Compound; Symmetry; Case; Theory; Remark; Result
Mg6SnAl intermetallic; P4/mmm; -; r²SCAN; -; average volume per atom 21.3 Å^3/atom
CoTeBr; P21/m; -; HSE06; -; theoretical VBM–CBM gap 1.29 eV
Cd6SnS3Se4; Cm; (001) biaxial strain, ε = -2%; r²SCAN; -; "lattice parameter a 16.98 Å; b 3.916 Å; c-axis lattice parameter 9.904 Å; calculated density 6.521 g cm⁻³; average nearest-neighbour interatomic distance 2.722 Å; min. Se–1NN distance 2.702 Å"
C5H7N11O6; P-1; P = 0.5 GPa; TM; -; theoretical VBM–CBM gap 1.70 eV
simple cubic Si; -; (001) biaxial strain, ε = +0.75%; GFN1-xTB (tight binding); -; "mean density of states in a window of roughly ±0.2 eV centred on E_F 0.640 states/eV per atom; Fermi-surface average of v_F 8.053 10⁵ m/s; E_strain 1.405 meV/atom; average in-plane normal stress (+ tensile, − compressive) 1.728 GPa"
InAlPSb; P222_1; -; optPBE-vdW; doubtful: the gap is so narrow that the bands may be inverted; CBM effective mass 0.05 m_0
silver copper chloride (AgCu2Cl4); P-42m; P = 1 GPa; PBEsol+D3(BJ); -; mean density of states in a window of roughly ±0.2 eV centred on E_F 1.046 states/eV per atom
Hg4ZnSeTe4; R3m; -; SevenNet-l3i5 (machine-learned potential); without LO-TO splitting; highest-frequency Γ mode without LO–TO splitting 157 cm⁻¹